Simulation summary

* CdMn2O4 (cadmium manganite) [Imma, orthorhombic]: HSE06 magnetic moment 0.29 μB/atom